First-principles data

Q: What does DFT-PBEsol give for Zr2N (space group P-3m1)?
A: The ρ_0λ within the basal plane is 9.871 10⁻¹⁶ Ω m², the ρ × λ parallel to the c axis is 8.115 10⁻¹⁶ Ω m² and the ΔE relative to P42/mnm is 58.69 meV/atom.

Task: estimate the DFT-PBEsol result for PdAu (space group No. 166).
Answer: ρ_0λ within the basal plane 7.827 10⁻¹⁶ Ω m² and ρ × λ parallel to the c axis 12.55 10⁻¹⁶ Ω m²